monoclinic PdCoSi2 (space group P21) was studied in r2SCAN meta-GGA, where its mean distance from the Pd site to its 13 nearest neighbours equals 2.657 Å.